First-principles data

Crystal	Symmetry	Functional	Result
AlNi4La2Ge3	P-4m2	DFT-r2SCAN	mean atoms-in-molecules (AIM) basin volume for La 20.5 Å3; mean atoms-in-molecules (AIM) basin volume for Ni 16.2 Å3; mean atoms-in-molecules (AIM) basin volume for Al 9.7 Å3; mean atoms-in-molecules (AIM) basin volume for Ge 18.5 Å3
BaCa2Si2	P21/m	DFT-r2SCAN	mean atoms-in-molecules (AIM) basin volume for Ba 31.9 Å3; mean atoms-in-molecules (AIM) basin volume for Ca 16.1 Å3; mean atoms-in-molecules (AIM) basin volume for Si 43.3 Å3
Co2VSi	P4/mmm	DFT-r2SCAN	mean atoms-in-molecules (AIM) basin volume for Co 12.1 Å3; mean atoms-in-molecules (AIM) basin volume for V 10.2 Å3; mean atoms-in-molecules (AIM) basin volume for Si 9.0 Å3
CrMn2O4	C2/c	r²SCAN+U	mean atoms-in-molecules (AIM) basin volume for Mn 9.9 Å3; mean atoms-in-molecules (AIM) basin volume for Cr 7.8 Å3; mean atoms-in-molecules (AIM) basin volume for O 12.3 Å3
Zn11MgLa	C2/m	DFT-r2SCAN	mean atoms-in-molecules (AIM) basin volume for La 22.4 Å3; mean atoms-in-molecules (AIM) basin volume for Mg 5.8 Å3; mean atoms-in-molecules (AIM) basin volume for Zn 16.7 Å3
κ-AlCo3C	-	DFT-r2SCAN	mean atoms-in-molecules (AIM) basin volume for Co 12.2 Å3; mean atoms-in-molecules (AIM) basin volume for Al 7.2 Å3; mean atoms-in-molecules (AIM) basin volume for C 7.7 Å3
Au4La2Ca3	P2_1/c	DFT-r2SCAN	mean atoms-in-molecules (AIM) basin volume for Ca 14.6 Å3; mean atoms-in-molecules (AIM) basin volume for La 25.3 Å3; mean atoms-in-molecules (AIM) basin volume for Au 37.0 Å3
WTa4	I4/m	DFT-r2SCAN	mean atoms-in-molecules (AIM) basin volume for Ta 17.1 Å3; mean atoms-in-molecules (AIM) basin volume for W 19.7 Å3
InSeBr	P21/c	r²SCAN+rVV10	mean atoms-in-molecules (AIM) basin volume for In 17.0 Å3; mean atoms-in-molecules (AIM) basin volume for Se 33.2 Å3; mean atoms-in-molecules (AIM) basin volume for Br 35.0 Å3
Ti3Bi3LaO12	Pc	DFT-r2SCAN	mean atoms-in-molecules (AIM) basin volume for La 16.9 Å3; mean atoms-in-molecules (AIM) basin volume for Bi 18.1 Å3; mean atoms-in-molecules (AIM) basin volume for Ti 7.0 Å3; mean atoms-in-molecules (AIM) basin volume for O 12.6 Å3
Hf5Te8	C2/m	r²SCAN+rVV10	mean atoms-in-molecules (AIM) basin volume for Hf 15.4 Å3; mean atoms-in-molecules (AIM) basin volume for Te 36.3 Å3
MoV8	I4/mmm	DFT-r2SCAN	mean atoms-in-molecules (AIM) basin volume for V 13.0 Å3; mean atoms-in-molecules (AIM) basin volume for Mo 18.8 Å3